compound, space group, theory, HSE06 birefringence at 248 nm, real part of the complex refractive index at 248 nm from HSE06 bands
AgCd2InSe4, I-42m, DFT-HSE06, 0.166, 2.68